Formula & Space group & System & Method & Local spin population from Voronoi analysis [electrons] \\
\hline
monoclinic hafnium dioxide & P2_1/c & O vacancy next to substitutional Zr on the Hf site, charge +1, spin 1/2, on the O site with 3 Hf at a mean 2.08 Å, about C1 symmetry, nucleus: Hf with 7 O at 2.05 to 2.25 Å, 3.4 Å from the atom with the most spin & PBEsol on HSE06 geometries & 0.005 \\